| compound | space group | case | method | ΔV/V_0 at 15% tensile strain [%] | ΔV/V_0 at 17.5% tensile strain [%] | ΔV/V_0 at 20% tensile strain [%] |
|---|---|---|---|---|---|---|
| niobium trialuminide (NbAl3) | #139 | D022 structure, in tension along [101], other stresses relaxed | r2SCAN | 9.8 | 10.9 | 11.7 |